Computed values

* AlGaN$_2$ [P3m1]: SevenNet-0 (machine-learned potential) lowest optical phonon at the zone centre (negative if imaginary) 179.8 cm⁻¹
* calcite-type magnesium carbonate, P = 5 GPa: GGA-PBEsol lowest optical phonon at the zone centre (negative if imaginary) 222.5 cm⁻¹
* LiInO2 [R-3m], +0.75% uniaxial strain along [0001]: PBE+D3(BJ) lowest optical phonon at the zone centre (negative if imaginary) 124.3 cm⁻¹
* Sc$_2$GaN$_3$ [Immm], [100] axis strained uniaxially by +3.6%: LDA lowest optical phonon at the zone centre (negative if imaginary) 116.7 cm⁻¹
* CdZnS$_2$ [R3m]: PET-MAD-S 1.6 (machine-learned potential) lowest optical phonon at the zone centre (negative if imaginary) 51.92 cm⁻¹
* AgInPCl [P3m1], +1.5% (10$\bar{1}$0) biaxial strain: revPBE lowest optical phonon at the zone centre (negative if imaginary) 27.03 cm⁻¹
* CaMgF$_4$ [Cmmm]: GGA-PBE lowest optical phonon at the zone centre (negative if imaginary) 68.35 cm⁻¹, mean electronic relative permittivity 2.045, long-wavelength refractive index (mean over directions) 1.430
* alpha-tungstia [P4/nmm]: GGA-PBE (remark: doubtful) lowest optical phonon at the zone centre (negative if imaginary) -162.0 cm⁻¹
* L10 NiFe [P4/mmm], -0.5% biaxial strain in the (001) plane: EAM (force field) lowest optical phonon at the zone centre (negative if imaginary) 371.1 cm⁻¹
* MgCdZn$_2$S$_4$ [P3m1], +1% (0001) biaxial strain: GGA-PBEsol lowest optical phonon at the zone centre (negative if imaginary) 37.80 cm⁻¹, mean electronic relative permittivity 5.530, long-wavelength refractive index (mean over directions) 2.352
* ScInO$_3$ [R3c], P = 3 GPa: GGA-PBEsol lowest optical phonon at the zone centre (negative if imaginary) 143.7 cm⁻¹, mean electronic relative permittivity 4.771, long-wavelength refractive index (mean over directions) 2.184, birefringence (extraordinary less ordinary index) -0.072
* WMoSe$_4$, 2D sheet: GGA-PBE lowest optical phonon at the zone centre (negative if imaginary) 99.85 cm⁻¹
* Ag$_3$Al$_5$ [Amm2]: EAM (force field) lowest optical phonon at the zone centre (negative if imaginary) 73.55 cm⁻¹
* ScBi2AlO6 [R3]: SevenNet-l3i5 (machine-learned potential) lowest optical phonon at the zone centre (negative if imaginary) 86.99 cm⁻¹
* Li$_3$AgCl$_3$Br [I4mm], [110] axis strained uniaxially by +1%: GGA-PBE lowest optical phonon at the zone centre (negative if imaginary) 44.06 cm⁻¹, mean electronic relative permittivity 3.365
* TaNbW2 [F-43m], at 3 GPa: GGA-PBEsol lowest optical phonon at the zone centre (negative if imaginary) 167.7 cm⁻¹